First-principles data

1. few-layer WSe2 (N = 3, stacking order AbA BcB CbC), site letters run upward through the stack, cations lowercase and anions uppercase: r²SCAN+rVV10 (remark: not checked against measurements) valence band maximum relative to the vacuum above (at Γ) -5.134 eV, share of the valence band maximum on layer 1 from the bottom 18 %, share of the valence band maximum on layer 2 from the bottom 59 %, share of the valence band maximum on layer 3 from the bottom 23 %, conduction band minimum relative to the vacuum above (at 0.53 of the way from Γ to K) -3.780 eV, share of the conduction band minimum on layer 1 from the bottom 28 %
2. polar AbA BcB configuration of parallel bilayer WS2, under 1 GPa of vertical compressive stress, atomic planes lettered upward, capitals mark anions: HSE06 on r²SCAN+rVV10 geometries (remark: not checked against measurements) valence band maximum relative to the vacuum above (at Γ) -5.694 eV, share of the valence band maximum on layer 1 from the bottom 46 %, share of the valence band maximum on layer 2 from the bottom 54 %, conduction band minimum relative to the vacuum above (at K) -3.880 eV, share of the conduction band minimum on layer 1 from the bottom 100 %, share of the conduction band minimum on layer 2 from the bottom 0.00 %
3. 5-layer stack of BN in Ab Ba Ac Cb Bc stacking, site letters run upward through the stack, cations lowercase and anions uppercase: optB86b-vdW (remark: not checked against measurements) valence band maximum relative to the vacuum above -5.715 eV, conduction band minimum relative to the vacuum above -1.700 eV
4. 4-layer MoS2 slab in the AbA CaC AcA CaC stacking configuration, site letters run upward through the stack, cations lowercase and anions uppercase: r²SCAN+rVV10 (remark: not checked against measurements) valence band maximum relative to the vacuum above (at Γ) -5.545 eV, share of the valence band maximum on layer 1 from the bottom 15 %, share of the valence band maximum on layer 2 from the bottom 43 %, share of the valence band maximum on layer 3 from the bottom 34 %, share of the valence band maximum on layer 4 from the bottom 8 %, conduction band minimum relative to the vacuum above (at 0.53 of the way from Γ to K) -4.394 eV
5. AbA-CaC-stacked bilayer of Janus H-MoSTe (S-Mo-Te, bottom to top) on WSe2, stacking notation starts at the bottom, capitals mark anions, common in-plane lattice imposed on the layers: rev-vdW-DF2 with spin-orbit coupling (remark: not checked against measurements) valence band maximum relative to the vacuum above (at K) -3.701 eV, share of the valence band maximum on layer 1 from the bottom 99 %, share of the valence band maximum on layer 2 from the bottom 1 %, conduction band minimum relative to the vacuum above (at 0.56 of the way from Γ to K) -3.522 eV, share of the conduction band minimum on layer 1 from the bottom 2 %, share of the conduction band minimum on layer 2 from the bottom 98 %
6. an antiparallel bilayer of MoSe2 on WSe2 in AbA CbC stacking, sites lettered from the bottom, anions in capitals, strained to a common lattice: optB86b-vdW (remark: not checked against measurements) valence band maximum relative to the vacuum above -5.305 eV, conduction band minimum relative to the vacuum above -3.998 eV
7. AbA-BcB-stacked parallel H-MoTe2 bilayer, biaxial strain ε = -2%, site order: bottom to top, uppercase = anion: optB86b-vdW (remark: not checked against measurements) valence band maximum relative to the vacuum above -4.957 eV, conduction band minimum relative to the vacuum above -4.024 eV
8. stack of MoS2, MoS2 and WS2 (bottom to top) in AbA BcB AbA stacking, stacking notation starts at the bottom, capitals mark anions, common in-plane lattice imposed on the layers: HSE06 on r²SCAN+rVV10 geometries (remark: not checked against measurements) valence band maximum relative to the vacuum above (at Γ) -5.722 eV, share of the valence band maximum on layer 1 from the bottom 13 %, share of the valence band maximum on layer 2 from the bottom 53 %, share of the valence band maximum on layer 3 from the bottom 34 %, conduction band minimum relative to the vacuum above (at K) -4.197 eV, share of the conduction band minimum on layer 1 from the bottom 100 %
9. polar AbA BcB configuration of parallel bilayer MoSe2, biaxial strain ε = +4%, site order: bottom to top, uppercase = anion: HSE06 on r²SCAN+rVV10 geometries (remark: not checked against measurements) valence band maximum relative to the vacuum above (at Γ) -5.400 eV, share of the valence band maximum on layer 1 from the bottom 46 %, share of the valence band maximum on layer 2 from the bottom 54 %, conduction band minimum relative to the vacuum above (at K) -4.514 eV, share of the conduction band minimum on layer 1 from the bottom 100 %, share of the conduction band minimum on layer 2 from the bottom 0.00 %
10. 1L PtSe2 on 1L GaSe in parallel orientation with AbbA BcA registry, stacking notation starts at the bottom, capitals mark anions, common in-plane lattice imposed on the layers: HSE06 on r²SCAN+rVV10 geometries (remark: not checked against measurements) valence band maximum relative to the vacuum above (at 0.21 of the way from Γ to K) -5.959 eV, share of the valence band maximum on layer 1 from the bottom 42 %, share of the valence band maximum on layer 2 from the bottom 58 %, conduction band minimum relative to the vacuum above (at 0.48 of the way from Γ to M) -4.187 eV, share of the conduction band minimum on layer 1 from the bottom 5 %, share of the conduction band minimum on layer 2 from the bottom 95 %
11. AbC AcB-stacked antiparallel bilayer ZrSe2, biaxial strain ε = -2%, site order: bottom to top, uppercase = anion: HSE06 on r²SCAN+rVV10 geometries (remark: not checked against measurements) valence band maximum relative to the vacuum above (at Γ) -5.900 eV, share of the valence band maximum on layer 1 from the bottom 78 %, share of the valence band maximum on layer 2 from the bottom 22 %, conduction band minimum relative to the vacuum above (at M) -5.074 eV, share of the conduction band minimum on layer 1 from the bottom 0.00 %, share of the conduction band minimum on layer 2 from the bottom 100 %
12. bilayer of α-In2Se3 (fourfold side up) on α-In2Se3 (fourfold side down) in AbBcA CaBbC stacking, site letters run upward through the stack, cations lowercase and anions uppercase: rev-vdW-DF2 (remark: not checked against measurements) valence band maximum relative to the vacuum above -5.264 eV, conduction band minimum relative to the vacuum above -4.767 eV